According to ωB97M-V/SMD//B3LYP-D4, the aqueous cleavage of the Si-O bond of Si(OH)2F-OSiH3 (a cluster model of SiO2) by HF (4 further explicit waters, etchant at 1 mol/L, associative path) (remark: this method missed its lab check) has a gas-phase electronic term ΔE‡_gas of the Gibbs energy of activation at 25 °C of -4.3 kJ mol⁻¹, a continuum solvation contribution to ΔG‡ at 25 °C of -28.1 kJ mol⁻¹, a ZPE correction to the activation free energy at 25 °C of 10.1 kJ mol⁻¹, a thermal enthalpy correction to ΔG‡ (excluding ZPE) at 25 °C of -4.6 kJ mol⁻¹ and an entropic contribution (−TΔS‡) to the Gibbs free energy of activation at 25 °C of 65.5 kJ mol⁻¹.

According to r²SCAN on r²SCAN+rVV10 geometries, a surface Hf atom (bonded to 3 O and 4 F, and to S of the adsorbate; 2.1 Å below the adsorbate-free surface's top heavy atom) beside intact adsorbed BuSH on fluorinated (-111) surface of monoclinic HfO2 with 18.3 F atoms per nm² (adsorbed at a surface density of 0.76 × 10¹⁴ per cm²) (remark: the surface is metastable, as it has a lower form; a bond of the surface opens; less sure, as electrons probably drifted into a level that the hole pulls down) has a net Bader charge of the core-ionized hafnium atom, core-hole charge included of 2.78 e.